{"compound": "(101)-oriented α-cristobalite SiO₂ with a single-silanol surface concentration of 4.9 × 10¹⁴ cm⁻²", "system": "N atom (in a molecule with no bond to the surface; bonded to 2 C and Si; accepting an H bond from O) of intact adsorbed SiMe3(NEt2), adsorbed at a surface density of 0.61 × 10¹⁴ per cm²", "method": "PBEsol ΔSCF on r²SCAN+rVV10 geometries", "remark": "its lab check passed, but had no case like this", "N 1s binding energy (referenced to the vacuum level of the adsorbate-free surface, calibrated to one measured line) [eV]": 404.11}
{"compound": "AlN(10-10), with one F on each top Al and one H on each top N", "system": "surface N atom (bonded to 4 Al; 2.5 Å below the surface's top heavy atom; one of 6 alike)", "method": "r²SCAN ΔSCF on r²SCAN+rVV10 geometries", "remark": "its lab check passed, but had no case like this", "N 1s core-electron binding energy (CEBE) relative to vacuum after calibration to a single measured line [eV]": 403.55, "N 1s BE shift from the substrate signal [eV]": 0.11, "N 1s initial-state shift vs. the substrate line [eV]": -0.12, "N 1s final-state shift vs. the substrate line [eV]": 0.23}
{"compound": "Ir(111), with a quarter layer of O in fcc hollows (2×2)", "system": "N atom (bonded to 3 Si, and to Ir of the surface) of intact adsorbed trisilylamine, coverage 0.98 per nm²", "method": "PBEsol ΔSCF on r²SCAN+rVV10 geometries", "remark": "its lab check passed, but had no case like this; at best metastable, as a reacted form is lower", "binding energy Eb of the nitrogen 1s level with respect to the Fermi energy after calibration to one experimental line [eV]": 398.08}
{"compound": "HfO₂(1̄11) (monoclinic, clean surface)", "system": "N atom (in C2H6N; bonded to 2 C, and to Hf of the surface) of the adsorbed product of the step Hf(NMe2)4 → Hf(NMe2)3* + NMe2*, adsorbed at a surface density of 0.76 × 10¹⁴ per cm²", "method": "r²SCAN ΔSCF on r²SCAN+rVV10 geometries", "remark": "its lab check passed, but had no case like this; the product may have lower forms", "N 1s binding energy (referenced to the vacuum level of the adsorbate-free surface, calibrated to one measured line) [eV]": 402.07}
{"compound": "Si₃N₄(0001) (β phase, NH₂: 6.0 nm⁻², NH: 6.0 nm⁻²)", "system": "surface N atom (bonded to 2 H, and to O of the adsorbate; accepting an H bond from N; 0.6 Å above the adsorbate-free surface's top heavy atom) beside reacted atomic O (turned into H2NO (with NH2 from the slab, on Si)), adsorbed at a surface density of 0.67 × 10¹⁴ per cm²", "method": "PBEsol ΔSCF on r²SCAN+rVV10 geometries", "remark": "its lab check passed, but had no case like this; other products may be lower; less sure, as electrons probably drifted into a level that the hole pulls down", "N 1s binding energy (referenced to the vacuum level of the adsorbate-free surface, calibrated to one measured line) [eV]": 404.63, "N 1s BE shift from the substrate signal [eV]": 4.07}
{"compound": "clean Ru(0001) surface", "system": "N atom (bonded to 2 C, and to Ru of the surface) of intact adsorbed pyridine, adsorbed at a surface density of 0.99 × 10¹⁴ per cm²", "method": "r²SCAN ΔSCF on r²SCAN+rVV10 geometries", "remark": "its lab check passed, but had no case like this", "binding energy Eb of the nitrogen 1s level with respect to the Fermi energy after calibration to one experimental line [eV]": 398.11}
{"compound": "NH₂/H-terminated Si(100)-(2×1) (one of each per dimer, all NH₂ on the same side of the dimer row)", "system": "surface N atom (bonded to 2 H, and to Si of the adsorbate; donating an H bond to Cl, donating an H bond to N; 1.4 Å above the adsorbate-free surface's top heavy atom) beside reacted SiH2Cl2 (split into ClH4NSi (with NH2 from the slab, with no bond to the surface) and Cl (on Si)), adsorbed at a surface density of 0.85 × 10¹⁴ per cm²", "method": "PBEsol ΔSCF on r²SCAN+rVV10 geometries", "remark": "its lab check passed, but had no case like this; other products may be lower", "N 1s binding energy (referenced to the vacuum level of the adsorbate-free surface, calibrated to one measured line) [eV]": 402.71}
{"compound": "CoSi₂(111) without adsorbates, its outer trilayer consisting of one Co plane between two Si planes", "system": "N atom (bonded to 2 C and Si, and to Si of the surface; one of 2 alike) of intact adsorbed SiMe2(NMe2)2, adsorbed at a surface density of 0.91 × 10¹⁴ per cm²", "method": "RPBE ΔSCF on r²SCAN+rVV10 geometries", "remark": "its lab check passed, but had no case like this", "binding energy Eb of the nitrogen 1s level with respect to the Fermi energy after calibration to one experimental line [eV]": 400.08}